Calculated properties

Compound  Symmetry  Case  Method  Remark  Result
non-crystalline Ga-Zn oxide of metal composition Ga:Zn = 1:5  -  Zn atom (bonded to 5 O; 3.57 Å from the defect) at an O vacancy holding one H (charge +1; as H on metal; the missing O was bonded to 4 Zn; nearest metals Zn at 1.7 Å, Zn at 2.1 Å, Zn at 2.7 Å, Zn at 2.7 Å and Ga at 3.2 Å)  r2SCAN meta-GGA  such values missed their lab check; a learned potential made the glass  ⁶⁷Zn NMR quadrupolar coupling parameter C_Q -18.2 MHz; η (EFG) 0.65
reaction 2 RuAl(s) + AlH(CH3)2(g) → Ru2Al3(s) + 1/4 C(s) + 7/4 CH4(g)  -  -  r2SCAN+rVV10//rev-vdW-DF2  this method missed its lab check, putting depositions too far uphill  reaction energy without zero-point or thermal corrections -2.65 eV; reaction Gibbs energy at 200 °C with all gaseous species at partial pressures of 1 bar -2.59 eV; reaction Gibbs energy at 300 °C with all gaseous species at partial pressures of 1 bar -2.61 eV; reaction Gibbs energy at 400 °C with all gaseous species at partial pressures of 1 bar -2.62 eV
an isolated pair of neutral O and Ta atoms  -  lowest electronic state found, relative to the separate atoms  scalar-relativistic CCSD(T)  not checked against measurements  interatomic potential at 0.5 Å 852.8 eV; interatomic potential at 0.6 Å 464.4 eV; interatomic potential at 0.7 Å 256.6 eV
HfSiO4 (hafnium orthosilicate)  I41/amd  Mg-for-Hf substitution  r2SCAN meta-GGA  this charge state isn't settled  shortest Mg–O bond length, q = +1 1.87 Å; Mg dopant offset from the lattice site at q = +1 0.38 Å
BN (boron nitride)  P63/mmc  decohesion between adjacent (10-10) planes, layered hexagonal structure, cleaved between atomic planes separated by 1.44 Å, each surface terminated by both B and N  r2SCAN+rVV10  on a k-mesh that may miss the band edges  calculated E_g (rigid opening δ = 0.15 Å) 4.55 eV; calculated E_g (rigid opening δ = 0.3 Å) 4.05 eV; calculated E_g (rigid opening δ = 0.45 Å) 3.60 eV; calculated E_g (rigid opening δ = 0.6 Å) 3.27 eV; calculated E_g (rigid opening δ = 0.8 Å) 2.91 eV; calculated E_g (rigid opening δ = 1.05 Å) 2.15 eV
amorphous mixed oxide of indium, gallium and zinc in the atomic proportions 10:1:1  -  O atom (bonded to 4 In; 2.99 Å from the defect) at an O vacancy (charge +2; the missing O was bonded to 3 In and 1 Zn; nearest metals Zn at 2.3 Å, In at 2.3 Å, In at 2.4 Å, In at 2.7 Å and Zn at 3.1 Å)  HSE06 on r2SCAN geometries  such values missed their lab check; a learned potential made the glass  C_Q (e²qQ/h) of ¹⁷O 3.07 MHz
an intermediate of the gas-phase ligand exchange Ta(CH3O)5 + AlH3 → TaH(CH3O)4 + AlH2(CH3O)  -  singlet, with both the old and the new bonds  r2SCAN-D4//ωB97X-D3(BJ)  not checked against measurements  ΔH(298 K) relative to separated reactants -172.9 kJ/mol
methylated amorphous SiO2 with 2.8 Si-CH3/nm² and 1.4 OH/nm² (model of SiOCH)  -  reaction O-H* + Ru(chd)(CO)3 → O-Ru(CO)3(chd·H)* (Ru(chd)(CO)3 = tricarbonyl(1,3-cyclohexadiene)ruthenium) at a full inhibitor layer of bis(dimethylamino)dimethylsilane (bound by SiMe2(NMe2)2 + H* → SiC4H12N* + C2H7N; 0.7 per nm²), 1.45 nm² surface unit cell, gas-phase pressure of 10 Pa  transition-state theory on r2SCAN+rVV10  not checked against measurements; from a constrained structure, not a true saddle; one patch of a glass that a learned potential made; the final products' energy is unknown; the slab may have a lower form; with estimated vibrations  log₁₀ of the net reaction rate per surface site (s⁻¹) at 150 °C, side reactions ignored -36.0; log₁₀ of the net reaction rate per surface site (s⁻¹) at 250 °C, side reactions ignored -29.6; log₁₀ of the net reaction rate per surface site (s⁻¹) at 350 °C, side reactions ignored -25.3
Si (silicon)  -  substitutional Al atom paired with a Co interstitial defect, charge 0, spin 1, about C3v symmetry, nucleus: Si with 4 Si at 2.35 to 2.36 Å, 4.48 Å from the atom with the most spin, mean of 6 alike  r2SCAN on HSE06 geometries  -  Voronoi atomic spin population ρ 0.011 electrons
amorphous TiO2 with 4.1 OH/nm²  -  reaction [C5H7O2]* + HfCl4 → Cl* + [C5H7O2]HfCl3* at a full inhibitor layer of acetylacetone (enol) (bound by Hacac + OH* → C5H7O2* + H2O; 2.0 per nm²), less one molecule per cell,, 1.46 nm² surface unit cell, gas-phase pressure of 10 Pa  transition-state theory on ωB97M-V//r2SCAN+rVV10  not checked against measurements; from a constrained structure, not a true saddle; one patch of a glass that a learned potential made; with estimated vibrations  log10 of the forward rate constant from the adsorbed state (s⁻¹) at 250 °C 6.7
gas-phase dissociative ionization e⁻ + CF3OCHF2 → CF3O⁺ (much stretched) + CHF2 + 2 e⁻  -  parent molecule: difluoromethyl trifluoromethyl ether  B2GP-PLYP-D3(BJ)//ωB97X-D3(BJ)  this method's mean absolute error is over its lab check's limit; DFT may falsely share the charge between the ion's pieces  0 K thermochemical limit for the reaction 17.16 eV
alpha-Al2O3  R-3c  interstitial H next to interstitial H, charge +1, spin 1/2, about C1 symmetry, nucleus: O with 1 H at 1.06 Å and 4 Al at 1.91 to 2.15 Å, 2.14 Å from the atom with the most spin  HSE06 hybrid DFT  this charge is never the stable one  principal component of A(¹⁷O) with the smallest absolute value -30.6 MHz; oxygen-17 hyperfine interaction tensor eigenvalue with the middle absolute value -30.8 MHz; ¹⁷O principal hyperfine coupling constant (largest in magnitude) -88.0 MHz; core spin-polarisation contribution to A_iso(¹⁷O) 15.2 MHz
InN (indium(III) nitride)  P63mc  helium interstitial at the I_2 intrinsic stacking fault on the (0001) plane, charge state 0  HSE06 on r2SCAN geometries  not checked against measurements  segregation energy at the lowest-energy site in the fault (negative = bound) 0.369 eV; minimum segregation energy among sites near the fault, negative if attractive -0.001 eV
antipolar orthorhombic (Pbca) ZrO2 with Al on 6.25% of the cation sites and compensating vacancies on 1.56% of the O sites  -  clamped to the polar phase's (001) plane at +2% biaxial strain, in its own lowest orientation, one quasi-random Zr30Al2O63 cell  r2SCAN+rVV10  not checked against measurements; the polar phase is strongly distorted  energy difference from the polar Pca2_1 film, E − E_film(Pca2_1) 7.6 meV per formula unit
gas-phase reaction RuCp2 + Si(NH2)4 → Ru(NH2)Cp + Si(NH2)3(cyclo[CHCHCHCHCH])  -  second reactant: a molecular model of an amino group; surface modeled: silicon nitride  ωB97M-V//ωB97X-D3(BJ)  not checked against measurements; another of the model's groups binds in the highest saddle, which may lie too low  relative enthalpy ΔH of the singlet TS in step 2 of 2 at 298 K (separated reactants as zero) 276.9 kJ/mol
one Ni adatom on free-standing monolayer h-BN with a four-atom hole (one N and its three neighbours) whose 6 rim atoms each carry one H  -  adatom at its binding site  r2SCAN+rVV10  -  electrons lost by Ni according to Bader charge analysis 0.03 e; site-projected moment of Ni (Hirshfeld scheme) 1.70 μ_B; total magnetic moment 2 μ_B; shortest nickel–boron distance 2.15 Å; shortest nickel–nitrogen distance 2.22 Å
gas-phase dissociation C6H5I → C6H4I (SMILES Ic1[c]cccc1) + H  -  parent molecule: iodobenzene  r2SCAN-D4//ωB97X-D3(BJ)  not checked against measurements  bond dissociation energy (BDE) at 0 K 4.58 eV
elementary step CH3OH* + * → CH3O* + H* on Mo5Si3(110) with Si termination  -  -  rev-vdW-DF2  not checked against measurements  ΔE_r (each adsorbed species calculated separately) -1.18 eV
layered hexagonal (held flat) GaN with Ca on 4.17% of the cation sites and Si on 4.17% of the cation sites  -  stress-free, one quasi-random Ga44Ca2Si2N48 cell  DFT-LDA  not checked against measurements  a-axis length 3.301 Å; unit-cell parameter c 4.623 Å
iPrOH adsorbed on amorphous Si2N2O with 1.7 NH2, 3.4 OH and 3.4 NH per nm²  -  undissociated, 0.85 molecules/nm²  RPBE-D3//r2SCAN+rVV10  not checked against measurements; one small patch, and a learned potential made the glass; the surface is metastable, as it has a lower form  energy of adsorption, negative when adsorption is favorable -0.87 eV
amorphous InGaZnO4 generated with a cooling rate of 3 K/ps  -  O atom (neighbours Zn at 2.00 Å (which has 4 O), In at 2.02 Å (5 O), In at 2.11 Å (6 O); 2.62 Å from the defect) at an O vacancy holding two H (charge 0; as two H on metals; the missing O was bonded to 2 In and 1 Ga; nearest metals Ga at 1.9 Å, In at 2.0 Å, In at 2.5 Å, Zn at 3.1 Å and Ga at 3.4 Å)  HSE06 ΔSCF on r2SCAN geometries  not checked against measurements; a learned potential made the glass  O 1s chemical shift in binding energy, referenced to the average of all O sites in the defect-free film -0.69 eV
bare Co(0001)  -  ordered monolayer of the phosphonic acid C4H11O3P (R-PO(OH)2 → RPO3* + H2, R = butyl), 3.17 molecules per nm², 1 per cell  rev-vdW-DF2  this kind of calculation missed its lab check; such changes were mostly too negative  work-function modification Δϕ due to the coating -1.33 eV
the gas-phase dissociative ionization e⁻ + SnMeCl3 → SnCl3⁺ + CH3 + 2 e⁻  -  -  r2SCAN-D4//ωB97X-D3(BJ)  not checked against measurements  0 K thermochemical limit for the reaction 11.38 eV
hexagonal lanthanum(III) oxide  P-3m1  Cu interstitial defect  DD-RSH-CAM  a lower state may be missing; less sure for a partly filled d or f shell; r2SCAN misplaces the host's 4f levels; the host's gap may be too wide; this method missed its lab check  E(2+/3+) - E_VBM 0.85 eV; E_CBM - E(2+/3+) 5.43 eV; E(+/2+) - E_VBM 2.58 eV; E_CBM - E(+/2+) 3.71 eV; E(-/+) - E_VBM 5.02 eV; E_CBM - E(-/+) 1.26 eV